Calculated properties

Formula; System; Method; Remark; ²⁵Mg isotropic hyperfine coupling constant [MHz]; Anisotropic ²⁵Mg hyperfine coupling constant b (A∥ = a + 2b) [MHz]
MgO; Hg substitutional on Mg, charge -1, spin 1/2, about Oh symmetry, nucleus: Mg with 6 O at 1.93 to 2.13 Å, 4.29 Å from the atom with the most spin, mean of 6 alike; hybrid DFT (HSE06); the isotropic part lacks core polarization; -6.51; -0.33